Computed values

Q: What does PBE give for the monoclinic BaNi₂As₂(010) surface (C2/m) (t_film = 8.4 Å)?
A: The average nearest-neighbour interatomic distance is 2.514 Å, the film thickness (nucleus to nucleus) is 6.778 Å and the minimum interatomic distance is 2.303 Å.